RbCsCaH₄ (space group I4mm)
functional: HSE06
calculated electronic band gap: 4.19 eV

Ti₆W₃NiPd₂ (space group Immm)
functional: r²SCAN+rVV10
average volume per atom: 15.0 Å³/atom